PBEsol+SOC predicts that Hf2FePd9 [P-3m1, No. 164] (remark: not the ground state; doubtful: it includes the strain energy of another functional's geometry) has a mixing enthalpy with respect to Pm-3m FePd3 and Pm-3m HfPd3 of -5.825 meV per atom.
optB88-vdW predicts that HfFe2Pd9 [P-3m1] (remark: not the ground state; doubtful: it includes the strain energy of another functional's geometry) has a mixing enthalpy with respect to Pm-3m FePd3 and Pm-3m HfPd3 of 9.744 meV per atom.